Task: estimate the GLLB-SC result for SnGeTi2O8 (P3, No. 143) (under 6 GPa).
Answer: hole mass (harmonic mean over directions) 3.388 m_e

Q: What does r2SCAN+D3(BJ) give for WMo3S6Te2 (Imm2, No. 44) ((010) in-plane biaxial strain of +1.5%)?
A: The hole mass (harmonic mean over directions) is 0.883 m_e, the energy relative to the unstrained cell is 6.436 meV/atom and the mean in-plane stress, positive in tension is 3.496 GPa.

Task: estimate the PBE result for HgCd3S4 (Cm, No. 8).
Answer: hole mass (harmonic mean over directions) 0.242 m_e

Task: estimate the rev-vdW-DF2 result for GaBN2 (P-62m).
Answer: hole mass (harmonic mean over directions) 1.177 m_e

Task: estimate the PBE result for Pb2ZrSnO6 (Pmm2, No. 25).
Answer: hole mass (harmonic mean over directions) 0.609 m_e

Task: estimate the PBE result for Ge6SSe2Te3 (C2) (remark: doubtful: the gap is so narrow that the bands may be inverted).
Answer: hole mass (harmonic mean over directions) 0.118 m_e

Task: estimate the rev-vdW-DF2 result for W4SSe6Te (Cm, No. 8) ((100) in-plane biaxial strain of -2.25%).
Answer: hole mass (harmonic mean over directions) 1.277 m_e, energy relative to the unstrained cell 15.32 meV/atom and mean in-plane stress, positive in tension -5.335 GPa

Q: What does r2SCAN give for Sc3InN4 (C2/m, No. 12) ((001) in-plane biaxial strain of +2.25%)?
A: The hole mass (harmonic mean over directions) is 0.601 m_e.

Q: What does GLLB-SC give for Pb2ZnSSe2 (Cm, No. 8) (remark: doubtful)?
A: The hole mass (harmonic mean over directions) is 0.495 m_e.

Task: estimate the LDA result for WMoS3Te (P3m1, No. 156).
Answer: hole mass (harmonic mean over directions) 0.761 m_e

Task: estimate the PBE+D3(BJ) result for Cd4TeS3 (P-43m, No. 215).
Answer: hole mass (harmonic mean over directions) 0.232 m_e

Q: What does PBE+D3 give for AgHgAsS3 (Cc) (+0.5% biaxial strain in the (001) plane)?
A: The hole mass (harmonic mean over directions) is 1.179 m_e.

Task: estimate the PBEsol result for GeSiO4 (C2) (+1.6% biaxial strain in the (001) plane) (remark: doubtful).
Answer: hole mass (harmonic mean over directions) 3.572 m_e

Task: estimate the LDA result for cubic perovskite lead metastannate (under 9 GPa) (remark: doubtful).
Answer: hole mass (harmonic mean over directions) 1.366 m_e

Task: estimate the PBEsol result for InGaS2 (Pmn2_1, No. 31).
Answer: hole mass (harmonic mean over directions) 0.436 m_e, shear modulus (Hill average) 25.54 GPa, Young's modulus (Hill average) 61.92 GPa, Poisson's ratio (Hill average) 0.212 and longitudinal speed of sound in a polycrystal 3.796 km/s

Q: What does r2SCAN+D3(BJ) give for antimony sulfide bromide (Pnma, No. 62)?
A: The hole mass (harmonic mean over directions) is 0.747 m_e.